{"compound": "Nb2CuC MAX phase", "method": "r²SCAN+SOC", "volume [Å³ per atom]": 14}
{"compound": "Cd5S3Se2", "space_group": "R-3m, No. 166", "method": "HSE06", "remark": "doubtful", "calculated band gap [eV]": 0.7}
{"compound": "CaHfP", "space_group": "P4/nmm", "method": "LDA", "density of states within about 0.2 eV of the Fermi level [states/eV per atom]": 0.370}
{"compound": "In2Te3", "space_group": "I41md, No. 109", "method": "r2SCAN", "lowest optical phonon at the zone centre (negative if imaginary) [cm⁻¹]": 26.66}
{"compound": "Mg2Zn4S5Se", "space_group": "Pmm2, No. 25", "method": "HSE06", "volume [Å³ per atom]": 17}
{"compound": "WCuIrRh", "space_group": "I-4m2, No. 119", "method": "rMGGAC", "density of states within about 0.2 eV of the Fermi level [states/eV per atom]": 0.406, "mean Fermi velocity [10⁵ m/s]": 6.066}
{"compound": "MgZn2Se3", "space_group": "P63mc, No. 186", "method": "PET-MAD-S 1.6 (machine-learned potential)", "elastic constant C44 [GPa]": 19.00, "Poisson's ratio (Hill average)": 0.312, "longitudinal speed of sound in a polycrystal [km/s]": 4.376, "transverse speed of sound in a polycrystal [km/s]": 2.287, "elastic Debye temperature [K]": 264.3}
{"compound": "In2Ga2S2TeSe", "space_group": "Pm, No. 6", "method": "LDA", "calculated band gap [eV]": 0.8}